Simulation summary

PBEsol with a finer k-mesh on r2SCAN+rVV10 geometries run on a shorted capacitor of polar (Pca21) Hf0.5Zr0.5O2 (001) between Ti-ended TiN(111) electrodes, 8 cation planes thick, ordered alloy, rock-salt TiN strained to fit the film, abrupt single-domain model, polarization counted from cubic fluorite, with 1 O added for each outermost cation at its top interface, at the bottom electrode (remark: the same calculation in r2SCAN+rVV10 missed its lab check; a band edge is near the Fermi level in r2SCAN+rVV10, so carriers may spill into the film; includes any change in the interface's bonding) finished: n-type SBH difference between polarization states (away from minus toward the electrode) = 0.37 eV
scalar-relativistic CCSD(T) run on Rb + Hg system (two neutral atoms in free space), lowest-energy electronic solution found, vs. two non-interacting atoms (remark: not checked against measurements) finished: E_int at R = 3 Å = 0.367 eV, E_int at R = 3.25 Å = 0.134 eV, E_int at R = 3.5 Å = 0.026 eV
transition-state theory on ωB97M-V//r2SCAN+rVV10 run on NH2/NH-terminated amorphous Si3N4 (4.3 NH2/nm², 4.3 NH/nm²), reaction N-H* + SiCl4 → N-SiCl3* + HCl, in-plane cell area 1.16 nm², pressure of the gas 10 Pa (remark: r2SCAN+rVV10 missed its lab check on sticking probabilities; includes a surface proton's move; its edge-sharing tetrahedra may be unusually reactive; one patch of a glass that a learned potential made; the adsorbed by-product has given its proton to another atom; the slab has a lower form) finished: log10 of the net turnover frequency in s⁻¹ at 150 °C, neglecting competing reactions = 3.3, log10 of the net turnover frequency in s⁻¹ at 250 °C, neglecting competing reactions = 2.7, log10 of the net turnover frequency in s⁻¹ at 350 °C, neglecting competing reactions = 2.3, log10 of the net turnover frequency in s⁻¹ at 450 °C, neglecting competing reactions = 2.1
DFT (PBEsol) run on S substituting for Si at the coincidence interface of C54 TiSi2(001) with Ta-terminated WC-type TaN(0001), 1 solute per 1.38 nm², 7:19 surface-cell coincidence, twist 4.2°, TaN strain -1.2% and -1.8%, axes set so that a < b < c (remark: the same calculation in r2SCAN missed its lab check; an idealized interface, with no sites tried inside the TaN; the conductor would break within itself first) finished: solute-induced change in the work of separation per solute atom in the Rice-Wang model, solute on the TiSi2 side after fracture (negative = embrittling) = 0.04 eV
DFT (r2SCAN) run on interstitial O at the Σ5 (310)[001] symmetric tilt grain boundary in fluorite CoSi2, 1.12 solute atoms per nm² (remark: not checked against measurements; a lower structure may exist) finished: E_seg at the most stable site vs. the same site type in bulk CoSi2 (negative if bound) = -1.50 eV
PBE0-D3(BJ)/SMD//B3LYP-D4 run on the aqueous cleavage of the Si-N bond of SiF3-NH2 (a cluster model of silicon nitride) by F⁻, 3 further explicit waters, etchant at 1 mol/L, associative path (remark: this method missed its lab check; rough, as its top isn't a saddle; ωB97M-V's Si-N barriers are far below those from measured etch rates) finished: activation free energy at 25 °C (largest rise from the reactants or any earlier minimum) = 43.7 kJ/mol, log10(k_Eyring/s⁻¹) per bond at 25 °C with 1 mol/L etchant = 5.1
HSE06 ΔSCF on r2SCAN geometries run on m-zirconium dioxide, Ge_{Zr} defect, charge -2, atom: Ge with 3 O at 1.94 to 2.03 Å, part of the defect (remark: such values missed their lab check) finished: Ge 2p BE shift referenced to the germanium-on-zirconium defect with charge 0 = -2.28 eV
HSE06 ΔSCF on r2SCAN+rVV10 geometries run on pristine (0001) facet of α-phase Al2O3, surface Al atom (bonded to 3 O, and to Br of the adsorbate; 0.4 Å above the adsorbate-free surface's top heavy atom; one of 3 alike) beside reacted SiBr4 (split into Br3Si (on Al and O) and Br (on Al)), adsorbate coverage of 0.73 per nm² (remark: its lab check passed, but had no case like this; other products may be lower) finished: Al 2p3/2 relative binding energy (substrate line set to zero) = 0.58 eV